Simulation summary

1. gas-phase dissociation ZrCl3(Me-amd)⁻ → ZrCl2(Me-amd) + Cl⁻, Me-amd: N,N'-dimethylacetamidinato: ωB97M-V//ωB97X-D3(BJ) (remark: not checked against measurements) dissociation energy at 0 K 2.03 eV
2. fragmentation of gaseous TaCl2I⁺ to TaCl2⁺ and a neutral I atom: ωB97M-V//ωB97X-D3(BJ) (remark: not checked against measurements; includes a large, rough spin-orbit shift) dissociation energy at 0 K 3.57 eV